formula	space group	functional	result
Ti5Mn3Sr7BaO24	Cm	r2SCAN+U shifted to the HSE06 gap	long-wavelength index of refraction 2.35; high-frequency relative permittivity 5.50; refractive index at 589 nm 2.52; long-wavelength Δn 0.035; 589 nm birefringence 0.099; E_onset (direct absorption, α = 1/μm) 2.39 eV
TcAg2O2F4	C2/m	r2SCAN shifted to the HSE06 gap	long-wavelength index of refraction 2.38; high-frequency relative permittivity 5.67; refractive index at 589 nm 3.22; long-wavelength Δn 1.140; 589 nm birefringence 2.563; E_onset (direct absorption, α = 1/μm) 2.12 eV
TlCrGe2Cl8	P-3	r2SCAN+U+rVV10 shifted to the HSE06 gap	long-wavelength index of refraction 2.07; high-frequency relative permittivity 4.28; refractive index at 589 nm 2.15; long-wavelength Δn 0.006; 589 nm birefringence 0.019; V-number 18
NbFe2Br8	C2/m	r2SCAN+U+rVV10 shifted to the HSE06 gap	long-wavelength index of refraction 2.16; high-frequency relative permittivity 4.68; refractive index at 589 nm 2.44; long-wavelength Δn 0.307; 589 nm birefringence 0.733; E_onset (direct absorption, α = 1/μm) 1.62 eV
Sn3P2O8	P2_1/c	r2SCAN shifted to the HSE06 gap	long-wavelength index of refraction 1.83; high-frequency relative permittivity 3.35; refractive index at 589 nm 1.88; long-wavelength Δn 0.048; 589 nm birefringence 0.058; V-number 24
Sm(IO3)3	P21/c	r2SCAN shifted to the HSE06 gap	long-wavelength index of refraction 1.96; high-frequency relative permittivity 3.83; refractive index at 589 nm 2.00; long-wavelength Δn 0.095; 589 nm birefringence 0.104; V-number 29
Cs3Er2PuS6	C2/m	r2SCAN+rVV10 shifted to the HSE06 gap	long-wavelength index of refraction 2.11; high-frequency relative permittivity 4.46; refractive index at 589 nm 2.19; long-wavelength Δn 0.087; 589 nm birefringence 0.114; E_onset (direct absorption, α = 1/μm) 2.71 eV
VSbO5	C2/c	r2SCAN shifted to the HSE06 gap	long-wavelength index of refraction 1.97; high-frequency relative permittivity 3.86; refractive index at 589 nm 2.03; long-wavelength Δn 0.087; 589 nm birefringence 0.101; V-number 22
TiSc3Ag3Se8	R-3m	r2SCAN shifted to the HSE06 gap	long-wavelength index of refraction 3.07; high-frequency relative permittivity 9.40; refractive index at 589 nm 3.74; long-wavelength Δn 0.219; 589 nm birefringence 0.234; E_onset (direct absorption, α = 1/μm) 1.33 eV
TiPuRbBr6	Cc	r2SCAN+U+rVV10 shifted to the HSE06 gap	long-wavelength index of refraction 1.84; high-frequency relative permittivity 3.37; refractive index at 589 nm 1.67; long-wavelength Δn 0.128; 589 nm birefringence 0.248; E_onset (direct absorption, α = 1/μm) 1.67 eV
Ga2Br2Cl	P-1	r2SCAN+rVV10 shifted to the HSE06 gap	long-wavelength index of refraction 2.20; high-frequency relative permittivity 4.86; refractive index at 589 nm 2.40; long-wavelength Δn 0.257; 589 nm birefringence 0.548; E_onset (direct absorption, α = 1/μm) 2.64 eV
Ta2Ag2O3F6	P2_12_12_1	r2SCAN shifted to the HSE06 gap	long-wavelength index of refraction 1.78; high-frequency relative permittivity 3.15; refractive index at 589 nm 1.80; long-wavelength Δn 0.022; 589 nm birefringence 0.025; V-number 37
C12H9NO4S2	P-1	r2SCAN+rVV10 shifted to the HSE06 gap	long-wavelength index of refraction 1.81; high-frequency relative permittivity 3.26; refractive index at 589 nm 1.85; long-wavelength Δn 0.202; 589 nm birefringence 0.229; V-number 23
Cu3Sr2O4Cl2	I4/mmm	r2SCAN shifted to the HSE06 gap	long-wavelength index of refraction 1.97; high-frequency relative permittivity 3.88; refractive index at 589 nm 2.07; long-wavelength Δn 0.372; 589 nm birefringence 0.484; E_onset (direct absorption, α = 1/μm) 3.59 eV
CeLi2PN	I4/mcm	r2SCAN shifted to the HSE06 gap	long-wavelength index of refraction 3.27; high-frequency relative permittivity 10.7; refractive index at 589 nm 3.66; long-wavelength Δn 0.018; 589 nm birefringence 0.701; E_onset (direct absorption, α = 1/μm) 1.08 eV
BiGaSeO6	P-31c	r2SCAN shifted to the HSE06 gap	long-wavelength index of refraction 2.15; high-frequency relative permittivity 4.60; refractive index at 589 nm 2.22; long-wavelength Δn 0.030; 589 nm birefringence 0.037; V-number 19